According to r2SCAN+SOC, ScPt<sub>2</sub>Sn [P6<sub>3</sub>/mmc] has a density of states within about 0.4 eV of the Fermi energy of 0.392 states/eV per atom. According to GGA-PBEsol, a neutral Cr-on-Mo antisite in MoCrC [P3m1] (27-atom cell) has a density of states within about 0.4 eV of the Fermi energy of 0.742 states/eV per atom. According to r2SCAN+rVV10, PdGeTe [P2<sub>1</sub>3] has a density of states within about 0.4 eV of the Fermi energy of 0.293 states/eV per atom. At the rVV10 level, ZrTaSn<sub>2</sub>S<sub>8</sub> [P2/m] shows a density of states within about 0.4 eV of the Fermi energy of 0.275 states/eV per atom. At the HSE level, W substituting for Pd in PdAl2 [Fm-3m] (1 in 16) (remark: doubtful) shows a density of states within about 0.4 eV of the Fermi energy of 0.311 states/eV per atom. At the HSE12s level, Zr<sub>8</sub>C<sub>3</sub>N<sub>2</sub> [C2/m] shows a density of states within about 0.4 eV of the Fermi energy of 0.329 states/eV per atom. At the DFT-LDA level, VAu3 [Pmmn] shows a density of states within about 0.4 eV of the Fermi energy of 0.864 states/eV per atom and a max. atomic spin moment m<sub>s</sub> of 2.123 Bohr magnetons. At the HSE03 level, a substitutional Ag impurity at the Au site in Pd<sub>3</sub>AuBi<sub>6</sub>Sb<sub>2</sub> [R-3] (site fraction 1/4) shows a density of states within about 0.4 eV of the Fermi energy of 0.399 states/eV per atom. According to GGA-PBEsol, a neutral Ni vacancy in Mg2Ni3In [P63/mmc] (36-atom cell) has a density of states within about 0.4 eV of the Fermi energy of 0.684 states/eV per atom. According to MS0, a substitutional Cl impurity at the C site in rock-salt TiC [Fm-3m] (site fraction 1/27) has a density of states within about 0.4 eV of the Fermi energy of 0.173 states/eV per atom. According to r2SCAN+SOC, V11Ru [Immm] has a density of states within about 0.4 eV of the Fermi energy of 1.296 states/eV per atom. According to r²SCAN, the neutral Y vacancy (next to 8 Al, 2 Y and 4 Zn) in Y<sub>2</sub>ZnAl<sub>3</sub> [Fmmm] (periodic cell with 36 atoms) has a density of states within about 0.4 eV of the Fermi energy of 0.463 states/eV per atom.